Calculated properties

With r²SCAN, we obtain for LaY2CuO6 (space group Pm, monoclinic) (remark: doubtful: the cell and its end members may not have kept one structure) a formation energy referenced to the P2/m phases of La3CuO6 and Y3CuO6 of 29.90 meV per atom.